DFT results

crystal & system & method & remark & Hf 4f7/2 binding energy shift relative to the substrate peak [eV] \\
\hline
surface-hydroxylated m-HfO$_{2}$(001) (7.6 OH_br/nm²) & surface Hf atom (bonded to 6 O, and to Cl of the adsorbate; 1.1 Å below the adsorbate-free surface's top heavy atom) beside the adsorbed product of the step O-H* + O-HfCl3* → (O)2HfCl2* + HCl (earlier: HfCl4 binds at O-H and loses Cl as HCl), areal coverage of 0.95 per square nanometer & PBEsol ΔSCF on r2SCAN+rVV10 geometries & its lab check passed, but had no case like this; the product may have lower forms; less sure for a transition metal in a compound & 0.42 \\